Q: What does r2SCAN+rVV10 give for Tl₃NpSb₂Te₆ in C2/m?
A: The band centre from the valence band top (filled shells, Te 5p) is -2.39 eV.

Task: estimate the r2SCAN+rVV10 result for indium monotelluride in P6₃/mmc.
Answer: band centre from the valence band top (filled shells, Te 5p) -2.73 eV

Task: estimate the r2SCAN result for the sodium copper protactinium sulfide NaCuPaS₃ in Cmcm.
Answer: band centre from the valence band top (filled shells, S 3p) -4.03 eV

Q: What does r2SCAN+rVV10 give for trigonal GST?
A: The band centre from the valence band top (filled shells, Sb 5p) is -4.23 eV, the electrons per atom (filled shells, Te 5s) is 1.8, the band centre from the valence band top (filled shells, Te 5s) is -11.50 eV, the electrons per atom (filled shells, Te 5p) is 4.2 and the band centre from the valence band top (filled shells, Te 5p) is -3.04 eV.

Q: What does r2SCAN+rVV10 give for the bismuth aluminum chloride Bi₅Al₃Cl₁₂ in R3̄c?
A: The band centre from the valence band top (filled shells, Cl 3p) is -2.46 eV.

Task: estimate the r2SCAN+rVV10 result for PuH₂Cl in R3̄m.
Answer: band centre from the valence band top (filled shells, Cl 3p) -4.16 eV

Task: estimate the r2SCAN+rVV10 result for IrPSeS₃ in C2/m.
Answer: band centre from the valence band top (filled shells, S 3p) -3.41 eV

Q: What does r2SCAN+rVV10 give for KAcTeSe in R3m?
A: The band centre from the valence band top (filled shells, Te 5s) is -9.28 eV, the electrons per atom (filled shells, Te 5p) is 4.7, the band centre from the valence band top (filled shells, Te 5p) is -0.87 eV, the electrons per atom (filled shells, Se 4p) is 4.8 and the band centre from the valence band top (filled shells, Se 4p) is -1.48 eV.

Task: estimate the r2SCAN+rVV10 result for Bi₃TeBr₇ in P3m1.
Answer: band centre from the valence band top (filled shells, Te 5p) -1.21 eV, electrons per atom (filled shells, Br 4p) 5.4 and band centre from the valence band top (filled shells, Br 4p) -1.92 eV

Q: What does r2SCAN+rVV10 give for BaAs₂Se₄ in Cc?
A: The band centre from the valence band top (filled shells, Se 4p) is -2.41 eV.

Task: estimate the r2SCAN+rVV10 result for the cesium cobalt scandium selenide CsCoScSe₃ in Cmcm.
Answer: band centre from the valence band top (filled shells, Se 4p) -2.54 eV

Q: What does r2SCAN+rVV10 give for Cu2InGaTe4 in I-42m?
A: The band centre from the valence band top (filled shells, Ga 4s) is -7.50 eV, the electrons per atom (filled shells, Ga 4p) is 1.9, the electrons per atom (filled shells, Te 5s) is 1.7, the band centre from the valence band top (filled shells, Te 5s) is -11.84 eV, the electrons per atom (filled shells, Te 5p) is 4.4 and the band centre from the valence band top (filled shells, Te 5p) is -3.36 eV.

Q: What does r2SCAN+rVV10 give for C₁₆H₁₁BrI₂Te in P1̄?
A: The band centre from the valence band top (filled shells, Te 5p) is -4.08 eV, the electrons per atom (filled shells, I 5p) is 5.4, the band centre from the valence band top (filled shells, I 5p) is -0.99 eV, the electrons per atom (filled shells, Br 4p) is 5.0 and the band centre from the valence band top (filled shells, Br 4p) is -3.09 eV.

Task: estimate the r2SCAN result for the rubidium palladium uranium sulfide Rb₂Pd₄U₆S₁₇ in P4/mnc.
Answer: band centre from the valence band top (filled shells, U 5f) -0.98 eV, electrons per atom (filled shells, S 3p) 4.4 and band centre from the valence band top (filled shells, S 3p) -3.15 eV

Q: What does r2SCAN+rVV10 give for AgSbSBr2 in Cmcm?
A: The band centre from the valence band top (filled shells, S 3p) is -3.83 eV, the electrons per atom (filled shells, Br 4p) is 5.4 and the band centre from the valence band top (filled shells, Br 4p) is -3.04 eV.

Task: estimate the r2SCAN+rVV10 result for the rubidium sodium indium bromide RbNa₂InBr₆ in R3.
Answer: band centre from the valence band top (filled shells, Br 4p) -0.95 eV

Task: estimate the r2SCAN result for La3InCrS7 in P1.
Answer: band centre from the valence band top (filled shells, In 5s) -7.69 eV, electrons per atom (filled shells, In 5p) 1.5, electrons per atom (filled shells, S 3p) 4.7 and band centre from the valence band top (filled shells, S 3p) -3.42 eV

Q: What does r2SCAN+rVV10 give for BaAg₂SiSe₂S₂ in C2?
A: The band centre from the valence band top (filled shells, Se 4p) is -3.33 eV, the electrons per atom (filled shells, S 3p) is 4.9 and the band centre from the valence band top (filled shells, S 3p) is -3.79 eV.

Task: estimate the r2SCAN result for GaMo4Te4S4 in F-43m.
Answer: band centre from the valence band top (filled shells, Te 5s) -11.30 eV, electrons per atom (filled shells, Te 5p) 4.2, band centre from the valence band top (filled shells, Te 5p) -2.80 eV, electrons per atom (filled shells, S 3p) 4.3 and band centre from the valence band top (filled shells, S 3p) -3.81 eV

Q: What does r2SCAN+rVV10 give for TlSrSeI in R3m?
A: The band centre from the valence band top (filled shells, I 5p) is -2.21 eV.

Task: estimate the r2SCAN+U+rVV10 result for the strontium manganese indium bromide SrMnInBr₅ in C2/c.
Answer: band centre from the valence band top (filled shells, Br 4p) -1.98 eV

Task: estimate the r2SCAN+rVV10 result for Cs5SiAs3 in Pnma.
Answer: band centre from the valence band top (filled shells, As 4p) -1.29 eV

Q: What does r2SCAN+rVV10 give for ordered InI₀.₂₅Cl₀.₇₅ in Cmmm?
A: The band centre from the valence band top (filled shells, Cl 3p) is -3.67 eV.

Q: What does r2SCAN give for smithite (AgAsS₂)?
A: The band centre from the valence band top (filled shells, S 3p) is -3.13 eV.

Task: estimate the r2SCAN result for the potassium lutetium copper sulfide KLu₂CuS₄ in Cmcm.
Answer: band centre from the valence band top (filled shells, Cu 3d) -1.98 eV, electrons per atom (filled shells, S 3p) 4.9 and band centre from the valence band top (filled shells, S 3p) -3.19 eV

Task: estimate the r2SCAN+rVV10 result for GaH2Br5 in P1.
Answer: band centre from the valence band top (filled shells, Br 4p) -1.61 eV

Q: What does r2SCAN+rVV10 give for LaCuSnTeSe₂ in Cmcm?
A: The band centre from the valence band top (filled shells, Sn 5s) is -5.93 eV, the electrons per atom (filled shells, Sn 5p) is 1.6, the electrons per atom (filled shells, Te 5s) is 1.7, the band centre from the valence band top (filled shells, Te 5s) is -10.87 eV, the electrons per atom (filled shells, Te 5p) is 4.6 and the band centre from the valence band top (filled shells, Te 5p) is -2.35 eV.

Q: What does r2SCAN+rVV10 give for the rubidium palladium thorium sulfide Rb₂Pd₃ThS₆ in Fmmm?
A: The band centre from the valence band top (filled shells, Th 5f) is -1.50 eV, the electrons per atom (filled shells, S 3p) is 4.6 and the band centre from the valence band top (filled shells, S 3p) is -2.45 eV.

Q: What does r2SCAN+rVV10 give for PaIBr₆ in C2/m?
A: The band centre from the valence band top (filled shells, Br 4p) is -1.70 eV.

Q: What does r2SCAN+rVV10 give for the silver indium telluride AgIn₅Te₈ in P4̄2m?
A: The band centre from the valence band top (filled shells, Te 5s) is -11.03 eV, the electrons per atom (filled shells, Te 5p) is 4.3 and the band centre from the valence band top (filled shells, Te 5p) is -2.48 eV.

Q: What does r2SCAN+rVV10 give for HgIn2Ga2Cl6 in P-1?
A: The band centre from the valence band top (filled shells, Ga 4s) is -6.97 eV, the electrons per atom (filled shells, Ga 4p) is 1.6, the electrons per atom (filled shells, Cl 3p) is 5.4 and the band centre from the valence band top (filled shells, Cl 3p) is -2.99 eV.

Q: What does r2SCAN+U+rVV10 give for TlMnIBr₂ in P2₁/m?
A: The band centre from the valence band top (filled shells, I 5p) is -1.21 eV, the electrons per atom (filled shells, Br 4p) is 5.5 and the band centre from the valence band top (filled shells, Br 4p) is -2.13 eV.